Simulation summary

PbMgP2 (space group I-42d, No. 122) by PBEsol => hole effective mass (harmonic mean over directions) 0.157 m_e, median optical excitation energy 2.623 eV
ZnCaO2 (space group Pmmn, No. 59), biaxial ε∥ = +2.4%, (001) plane by vdW-DF2 (remark: doubtful) => hole effective mass (harmonic mean over directions) 1.056 m_e
BaSrCdP2 (space group Cmc21), on the lattice of BaSrZnP2 by r2SCAN => hole effective mass (harmonic mean over directions) 0.376 m_e
ScAl2N3 (space group Amm2) by HLE16 => hole effective mass (harmonic mean over directions) 0.472 m_e
B5AlN4P2 (space group R3, No. 146), under biaxial strain of +1% in the (0001) plane, other dimensions fixed by GFN1-xTB (tight binding) => hole effective mass (harmonic mean over directions) 0.626 m_e, elastic strain energy 3.139 meV/atom, mean in-plane normal stress in the tension-positive convention 5.347 GPa
C4H12Br6O4Ta2 (space group P-1, No. 2), pressure: 1.5 GPa by rev-vdW-DF2 (remark: doubtful) => hole effective mass (harmonic mean over directions) 3.220 m_e
CaRb2H4 (space group I4/mmm, No. 139) by BEEF-vdW => hole effective mass (harmonic mean over directions) 2.231 m_e
PbMg5SSe5 (space group R3, No. 146) by vdW-DF3-opt2 => hole effective mass (harmonic mean over directions) 1.249 m_e